Calculated properties

HSE06//r2SCAN+rVV10 run on initially clean (10-10) surface of GaN after 1.0 N per nm² have each been replaced by 3 F, surface area of 0.99 nm² per cell finished: shift of the vacuum level from the unmodified surface, relative to the potential deep in the slab = 1.36 eV
HSE06//r2SCAN+rVV10 run on β-Si3N4(10-10) after adsorption of 6.0 hydrogen atoms per nm² on the clean surface, surface area of 1.32 nm² per cell (remark: a rebuilt layer, which a real surface needn't reach) finished: shift of the vacuum level from the unmodified surface, relative to the potential deep in the slab = -1.11 eV
rev-vdW-DF2//r2SCAN+rVV10 run on (2×1)-reconstructed Ge(100) with one H on every dimer atom after H→Cl exchange of 0.8 per nm², surface area of 1.28 nm² per cell (remark: r2SCAN+rVV10 missed its lab check on level shifts) finished: shift of the vacuum level from the unmodified surface, relative to the potential deep in the slab = 0.29 eV
rev-vdW-DF2//r2SCAN+rVV10 run on initially clean anatase TiO2(001) after adsorption of 5.5 HBr/nm², surface area of 1.28 nm² per cell (remark: a rebuilt layer, which a real surface needn't reach; the starting surface has a lower form) finished: shift of the vacuum level from the unmodified surface, relative to the potential deep in the slab = 1.17 eV
rev-vdW-DF2//r2SCAN+rVV10 run on rutile-type SnO2(110) slab with 1.6 HBr per nm² adsorbed on its originally bare surface, surface area of 1.29 nm² per cell (remark: sensitive to the slab's thickness) finished: shift of the vacuum level from the unmodified surface, relative to the potential deep in the slab = -0.10 eV
RPBE//r2SCAN+rVV10 run on H-terminated diamond(100)-(2×1), one H per dimer atom, after adsorption of 4.0 HCl per nm², surface area of 1.01 nm² per cell (remark: a rebuilt layer, which a real surface needn't reach; r2SCAN+rVV10 missed its lab check on level shifts) finished: shift of the vacuum level from the unmodified surface, relative to the potential deep in the slab = 0.73 eV
rev-vdW-DF2//r2SCAN+rVV10 run on initially bare hexagonal La2O3(0001) after adsorption of 0.8 HF per nm², surface area of 1.20 nm² per cell (remark: a rebuilt layer, which a real surface needn't reach) finished: shift of the vacuum level from the unmodified surface, relative to the potential deep in the slab = -0.03 eV
rev-vdW-DF2//r2SCAN+rVV10 run on hydroxylated tetragonal SrTiO3(001) (SrO termination, reconstructed) with Sr-Sr bridging OH and lattice OH, after adsorbing 0.8 HCl per nm², surface area of 1.21 nm² per cell (remark: a rebuilt layer, which a real surface needn't reach) finished: shift of the vacuum level from the unmodified surface, relative to the potential deep in the slab = 0.50 eV
RPBE//r2SCAN+rVV10 run on H-terminated 4H-SiC(0001) (one H per top Si atom) after adsorption of 3.1 HCl per nm², surface area of 0.98 nm² per cell (remark: a rebuilt layer, which a real surface needn't reach; on the hexagonally stacked one of this polytype's two terraces; r2SCAN+rVV10 missed its lab check on level shifts) finished: shift of the vacuum level from the unmodified surface, relative to the potential deep in the slab = 0.07 eV
r2SCAN+rVV10 run on hydroxylated m-ZrO2 (001) surface, bridging OH density 7.5 nm⁻², following replacement of 5.6 OH nm⁻² by Cl, surface area of 1.07 nm² per cell finished: shift of the vacuum level from the unmodified surface, relative to the potential deep in the slab = 0.96 eV